Simulation summary

Ba2La2Se5 (Cmce) was studied in r2SCAN+rVV10, where its average Bader charge of Ba equals 1.43 e, its average Bader charge of La equals 1.83 e and its average Bader charge of Se equals -1.30 e. tetragonal RuAl₁₄ (P4₂/mnm, no. 136) was studied in r²SCAN, where its average Bader charge of Ru equals -3.94 e and its average Bader charge of Al equals 0.28 e. Within r2SCAN+rVV10, KBi (P21/c) is found to have an average Bader charge of K of 0.75 e and an average Bader charge of Bi of -0.75 e. Within r²SCAN, triclinic BaH₂SiP₄O₁₄ (P1̄, no. 2) is found to have an average Bader charge of Ba of 1.74 e, an average Bader charge of H of 0.68 e, an average Bader charge of Si of 3.39 e, an average Bader charge of P of 3.90 e and an average Bader charge of O of -1.58 e. orthorhombic Fe₆GaB₂ (Immm, no. 71) was studied in r²SCAN, where its average Bader charge of Fe equals 0.27 e, its average Bader charge of Ga equals -0.11 e and its average Bader charge of B equals -0.74 e. CaNi4Cu (P-6m2) was studied in r²SCAN, where its average Bader charge of Ca equals 1.37 e, its average Bader charge of Ni equals -0.29 e and its average Bader charge of Cu equals -0.22 e. Within r²SCAN, Sc3Co2IrSn3 (P-62m) is found to have an average Bader charge of Sc of 1.53 e, an average Bader charge of Co of -1.04 e, an average Bader charge of Ir of -1.61 e and an average Bader charge of Sn of -0.30 e. Within r²SCAN, rhombohedral CuAu₆In₃ (R3̄, no. 148) is found to have an average Bader charge of Cu of 0.30 e, an average Bader charge of Au of -0.46 e and an average Bader charge of In of 0.82 e.